Formula, Case, Functional, Remark, Oxygen-17 quadrupolar coupling C_Q [MHz]
non-crystalline InGaZnO4 formed by cooling at 270 kelvin per picosecond, "O atom (bonded to 1 In, 1 Ga and 2 Zn; to 1 In, 1 Ga and 1 Zn without the defect; 2.92 Å from the defect) at an O vacancy (charge 0; the missing O was bonded to 1 In, 1 Ga and 2 Zn; nearest metals Ga at 1.5 Å, Zn at 1.8 Å, In at 2.3 Å, Zn at 2.6 Å and Ga at 3.4 Å)", LAK on r2SCAN geometries, such values missed their lab check; a learned potential made the glass; the structure isn't a minimum in HSE06; includes a lasting rearrangement of the glass, -1.66